Computed values

cubic TaFe4Pd in F-43m by HSE06 → calculated Eg 0.00 eV